Calculated properties

Task: estimate the DFT-r2SCAN result for Cd diffusion along the Σ5 (310)[001] symmetric tilt grain boundary in fcc Cu (remark: this method missed its lab check).
Answer: segregation energy relative to the most stable site in bulk Cu (negative = favourable) -1.02 eV